DFT results

Formula  Space group  Functional  Result
Na2O2Pt  Immm  r2SCAN  ⟨V_Bader⟩(Na) 8.4 Å^3; ⟨V_Bader⟩(Pt) 24.4 Å^3; ⟨V_Bader⟩(O) 13.2 Å^3
As2AuSr  Cmcm  r2SCAN  average Bader charge of Sr 1.47 e; average Bader charge of Au -0.54 e; average Bader charge of As -0.47 e